Compound & Space group & System & Method & Result \\
\hline
Mg2IrZn2 & C2/c & (110) surface, 8.5 Å film & r2SCAN+D3(BJ) & E$_{surf}$ 1.4 J/m² \\
(001)-oriented RbCuTe$_3$ surface & C2/c & film thickness 15.4 Å & r2SCAN+SOC & density of electronic states g(E) within roughly 0.2 eV on either side of the Fermi level 0.372 states/eV per atom \\